Simulation summary

Compound, Space group, Method, Result
Al3Pd12W, No. 123, r²SCAN, field gradient Vzz (W) 4.13 ×10²¹ V/m²; field gradient's asymmetry (W) 0.00
Cu3SbF12, Im-3m, r²SCAN, field gradient Vzz (Cu) -13.4 ×10²¹ V/m²; field gradient's asymmetry (Cu) 0.00; quadrupole coupling size (Cu) 71.5 MHz; highest NQR line (Cu) 35.8 MHz; field gradient Vzz (Sb) 0.00 ×10²¹ V/m²
UMg2Li3Se6, No. 12, r²SCAN, field gradient Vzz (Mg) 0.052 ×10²¹ V/m²; field gradient's asymmetry (Mg) 0.39; quadrupole coupling size (Mg) 0.249 MHz; highest NQR line (Mg) 0.073 MHz
GaAuBa2, No. 11, r²SCAN, field gradient Vzz (Ga) 2.96 ×10²¹ V/m²; field gradient's asymmetry (Ga) 0.89; quadrupole coupling size (Ga) 12.2 MHz; highest NQR line (Ga) 6.89 MHz
Tl2Ag2MnO6, C2/m, r²SCAN, field gradient Vzz (Tl) 21.8 ×10²¹ V/m²; field gradient's asymmetry (Tl) 0.41; field gradient Vzz (Ag) -18.6 ×10²¹ V/m²; field gradient's asymmetry (Ag) 0.16; field gradient Vzz (Mn) -3.03 ×10²¹ V/m²; field gradient's asymmetry (Mn) 0.23
YCu2In3, P6/mmm, r²SCAN, field gradient Vzz (In) -7.20 ×10²¹ V/m²; field gradient's asymmetry (In) 0.10; quadrupole coupling size (In) 134 MHz; highest NQR line (In) 22.4 MHz
Zr2CoZn3, R-3m, r²SCAN, field gradient Vzz (Zr) 2.00 ×10²¹ V/m²; field gradient's asymmetry (Zr) 0.00; quadrupole coupling size (Zr) 8.50 MHz; highest NQR line (Zr) 2.55 MHz; field gradient Vzz (Co) 3.14 ×10²¹ V/m²; field gradient's asymmetry (Co) 0.00
WKCs2F6, No. 166, r²SCAN+U, field gradient Vzz (K) -0.41 ×10²¹ V/m²; field gradient's asymmetry (K) 0.00; quadrupole coupling size (K) 0.596 MHz; highest NQR line (K) 0.298 MHz
Ga4AgBa2Si3, No. 115, r²SCAN, field gradient Vzz (Ba) -3.30 ×10²¹ V/m²; field gradient's asymmetry (Ba) 0.16; quadrupole coupling size (Ba) 18.8 MHz; highest NQR line (Ba) 9.46 MHz; field gradient Vzz (Ag) -6.87 ×10²¹ V/m²; field gradient's asymmetry (Ag) 0.00
Pd8In2Al, Immm, r²SCAN, field gradient Vzz (In) -3.79 ×10²¹ V/m²; field gradient's asymmetry (In) 0.23; quadrupole coupling size (In) 70.7 MHz; highest NQR line (In) 11.7 MHz; field gradient Vzz (Al) 1.96 ×10²¹ V/m²; field gradient's asymmetry (Al) 0.32
InMgBiBr6, No. 163, r²SCAN+rVV10, field gradient Vzz (Bi) 1.24 ×10²¹ V/m²; field gradient's asymmetry (Bi) 0.00; quadrupole coupling size (Bi) 12.6 MHz; highest NQR line (Bi) 2.11 MHz; field gradient Vzz (Mg) -0.093 ×10²¹ V/m²; field gradient's asymmetry (Mg) 0.00
La2Pt3ZnSi4, P-4m2, r²SCAN, field gradient Vzz (La) 4.94 ×10²¹ V/m²; field gradient's asymmetry (La) 0.72; quadrupole coupling size (La) 24.6 MHz; highest NQR line (La) 4.98 MHz; field gradient Vzz (Zn) -3.88 ×10²¹ V/m²; field gradient's asymmetry (Zn) 0.00